First-principles data

gadolinium pyrosilicate(010) slab (P2₁/c), 16.5 Å slab / DFT-PBEsol / largest atomic spin magnetic moment: 6.861 μ_B
AgFeS₂O₈ (C2/m) / r2SCAN+rVV10 (remark: not the ground state) / largest atomic spin magnetic moment: 4.078 μ_B
rock-salt lead(II) selenide (Fm-3m), Gd(Pb), site fraction 1/16 / DFT-HSE06 (remark: doubtful) / largest atomic spin magnetic moment: 6.882 μ_B
Ba₂PrSbO₆(10-10) slab (R-3), 3.5 Å slab / SCAN+rVV10 / largest atomic spin magnetic moment: 1.528 μ_B
Mn₂FePdNi₂(110) slab (P4mm), 3.9 Å slab / DFT-HSE06 / largest atomic spin magnetic moment: 4.369 μ_B
In₂CuMnS₄ (I-42m), Tl(In), site fraction 1/8 / rMS-RPBEl / largest atomic spin magnetic moment: 4.288 μ_B
CsMnBr3 (P63/mmc), (10-10) surface, 6.5 Å film / DFT-PBEsol (remark: not the ground state) / largest atomic spin magnetic moment: 4.450 μ_B
HfZr₃S₇Se (P3m1), Nb(Zr) (site 1 of 3), site fraction 1/9 / r2SCAN+D3(BJ) / largest atomic spin magnetic moment: 0.516 μ_B